First-principles data

gas-phase dissociative electron attachment e⁻ + Al(MeCp)Me2 → AlMe2 + MeCp⁻
functional: PBE0-D3(BJ)//ωB97X-D3(BJ)
remark: not checked against measurements
minimum energy thermochemically required for the reaction at 0 K: 1.70 eV

gas-phase dissociative ionization e⁻ + TiCpCl → TiCl⁺ + Cp + 2 e⁻
functional: CCSD(T)//ωB97X-D3(BJ)
remark: not checked against measurements
minimum energy thermochemically required for the reaction at 0 K: 11.89 eV

the gas-phase dissociative ionization e⁻ + MoO2(Me-amd) → MoO2 + Me-amd⁺ (rearranged) + 2 e⁻, Me-amd: N,N'-dimethylacetamidinato
functional: r2SCAN-D4//ωB97X-D3(BJ)
remark: not checked against measurements
minimum energy thermochemically required for the reaction at 0 K: 13.15 eV

process Si2H6(g) + e⁻ → Si2H5(g) + H⁺(g) + 2e⁻
functional: CCSD(T)//ωB97X-D3(BJ)
remark: not checked against measurements
minimum energy thermochemically required for the reaction at 0 K: 17.37 eV

gas-phase dissociative ionization e⁻ + SnMe2Et → SnMeEt⁺ + CH3 + 2 e⁻
functional: CCSD(T)//ωB97X-D3(BJ)
remark: not checked against measurements
minimum energy thermochemically required for the reaction at 0 K: 9.26 eV

the gas-phase dissociative ionization e⁻ + Ta(SH)3 → Ta(SH)2⁺ (rearranged) + SH + 2 e⁻
functional: ωB97M-V//ωB97X-D3(BJ)
remark: not checked against measurements; a ground state's spin is unsure; the neutral has a lower form
minimum energy thermochemically required for the reaction at 0 K: 10.23 eV

gas-phase ion-pair formation e⁻ + Hf(vinyl)Cl3 → Hf(vinyl)Cl2⁺ + Cl⁻ + e⁻
functional: ωB97M-V//ωB97X-D3(BJ)
remark: not checked against measurements
minimum energy thermochemically required for the reaction at 0 K: 8.58 eV

gas-phase ion-pair formation e⁻ + n-C4F9 → 1-C4F8⁺ + F⁻ + e⁻, parent molecule: nonafluorobutyl radical
functional: B2GP-PLYP-D3(BJ)//ωB97X-D3(BJ)
remark: not checked against measurements
minimum energy thermochemically required for the reaction at 0 K: 9.37 eV

gas-phase dissociative electron attachment e⁻ + PH2(SMe) → PH2 + SMe⁻
functional: CCSD(T)//ωB97X-D3(BJ)
remark: not checked against measurements
minimum energy thermochemically required for the reaction at 0 K: 0.88 eV

gas-phase dissociative electron attachment e⁻ + dmp → (CH3)2NCH2CH2CH⁻ + H, parent molecule: 3-dimethylaminopropyl radical
functional: PBE0-D3(BJ)//ωB97X-D3(BJ)
remark: not checked against measurements
minimum energy thermochemically required for the reaction at 0 K: 3.99 eV

gas-phase dissociative electron attachment e⁻ + IrCp(CO)(py) → IrCp(py)⁻ (rearranged) + CO, py: pyridine
functional: PBE0-D3(BJ)//ωB97X-D3(BJ)
remark: not checked against measurements
minimum energy thermochemically required for the reaction at 0 K: 1.29 eV

reaction ScCl2Br(g) + e⁻ → ScCl2⁻(g) + Br(g)
functional: CCSD(T)//ωB97X-D3(BJ)
remark: not checked against measurements; spin-contaminated
minimum energy thermochemically required for the reaction at 0 K: 3.01 eV

gas-phase ion-pair formation e⁻ + SiH3(NMe2) → SiH2(NMe2)⁺ + H⁻ + e⁻
functional: r2SCAN-D4//ωB97X-D3(BJ)
remark: not checked against measurements
minimum energy thermochemically required for the reaction at 0 K: 9.29 eV

gas-phase electron–MoOS collision process yielding the MoO⁺ fragment ion, a neutral S atom and 2 free electrons
functional: r2SCAN-D4//ωB97X-D3(BJ)
remark: not checked against measurements; a ground state's spin is unsure
minimum energy thermochemically required for the reaction at 0 K: 12.59 eV

gas-phase dissociative ionization e⁻ + SnMe3(vinyl) → SnMe3⁺ + C2H3 + 2 e⁻
functional: B2GP-PLYP-D3(BJ)//ωB97X-D3(BJ)
remark: not checked against measurements
minimum energy thermochemically required for the reaction at 0 K: 9.61 eV

the gas-phase ion-pair formation e⁻ + AlH(nBu) → Al(nBu)⁺ + H⁻ + e⁻
functional: CCSD(T)//ωB97X-D3(BJ)
remark: not checked against measurements
minimum energy thermochemically required for the reaction at 0 K: 8.57 eV

gas-phase electron–CFCl collision process yielding the CF⁺ fragment ion, a neutral Cl atom and 2 free electrons
functional: r2SCAN-D4//ωB97X-D3(BJ)
minimum energy thermochemically required for the reaction at 0 K: 12.94 eV

gas-phase dissociative electron attachment e⁻ + GeH(NMe2)2 → Ge(NMe2)2 + H⁻
functional: ωB97M-V//ωB97X-D3(BJ)
remark: not checked against measurements
minimum energy thermochemically required for the reaction at 0 K: 0.50 eV

reaction SF4Cl(g) + e⁻ → SF3Cl⁻(g) + F(g)
functional: B2GP-PLYP-D3(BJ)//ωB97X-D3(BJ)
remark: not checked against measurements
minimum energy thermochemically required for the reaction at 0 K: -0.57 eV

process e⁻ + Ru(O2CH) → Ru⁻ + O2CH (DEA, gas phase)
functional: r2SCAN-D4//ωB97X-D3(BJ)
remark: not checked against measurements; an atom's spin-orbit lowering may be too small
minimum energy thermochemically required for the reaction at 0 K: 2.65 eV

RuCl⁻ formation from gaseous RuCl(CO) by electron-induced dipolar dissociation with loss of CO⁺
functional: CCSD(T)//ωB97X-D3(BJ)
remark: not checked against measurements; a ground state's spin is unsure
minimum energy thermochemically required for the reaction at 0 K: 14.35 eV

dissociative electron ionisation of isolated Al(CF3) (products: Al⁺, CF3, 2 e⁻)
functional: ωB97M-V//ωB97X-D3(BJ)
remark: not checked against measurements
minimum energy thermochemically required for the reaction at 0 K: 8.87 eV

the gas-phase dissociative electron attachment e⁻ + PMe2(SMe) → PMe(SMe) + CH3⁻
functional: PBE0-D3(BJ)//ωB97X-D3(BJ)
remark: not checked against measurements
minimum energy thermochemically required for the reaction at 0 K: 2.87 eV

process SiH(CF3)(g) + e⁻ → Si(CF3)(g) + H⁺(g) + 2e⁻
functional: CCSD(T)//ωB97X-D3(BJ)
remark: not checked against measurements
minimum energy thermochemically required for the reaction at 0 K: 16.87 eV

process HfCl2Br(g) + e⁻ → HfCl2(g) + Br⁺(g) + 2e⁻
functional: PBE0-D3(BJ)//ωB97X-D3(BJ)
remark: not checked against measurements
minimum energy thermochemically required for the reaction at 0 K: 16.32 eV

electron-impact dissociative attachment of CHFCl2 gas forming CHFCl and Cl⁻
functional: ωB97M-V//ωB97X-D3(BJ)
remark: not checked against measurements
minimum energy thermochemically required for the reaction at 0 K: -0.13 eV

gas-phase dissociative electron attachment e⁻ + CH2(SiMe3)2 → (CH3)3SiCHSi(CH3)3⁻ + H, parent molecule: bis(trimethylsilyl)methane
functional: CCSD(T)//ωB97X-D3(BJ)
remark: not checked against measurements
minimum energy thermochemically required for the reaction at 0 K: 2.58 eV

the gas-phase dissociative ionization e⁻ + pyrazine → C4H3N2 (SMILES [c]1cnccn1) + H⁺ + 2 e⁻
functional: ωB97M-V//ωB97X-D3(BJ)
minimum energy thermochemically required for the reaction at 0 K: 18.07 eV

electron-impact dissociative attachment of TiCl2Br gas forming TiCl2 and Br⁻
functional: B2GP-PLYP-D3(BJ)//ωB97X-D3(BJ)
remark: not checked against measurements
minimum energy thermochemically required for the reaction at 0 K: 0.60 eV

gas-phase dissociative electron attachment e⁻ + B(NHMe)3 → B(NHMe)2 + NHMe⁻
functional: PBE0-D3(BJ)//ωB97X-D3(BJ)
remark: not checked against measurements
minimum energy thermochemically required for the reaction at 0 K: 4.60 eV

reaction TiH2F2(g) + e⁻ → TiH2F⁻(g) + F(g)
functional: ωB97M-V//ωB97X-D3(BJ)
remark: not checked against measurements
minimum energy thermochemically required for the reaction at 0 K: 4.81 eV

the gas-phase dissociative ionization e⁻ + InCl(NH2)2 → InCl(NH2)⁺ + NH2 + 2 e⁻
functional: CCSD(T)//ωB97X-D3(BJ)
remark: not checked against measurements
minimum energy thermochemically required for the reaction at 0 K: 10.48 eV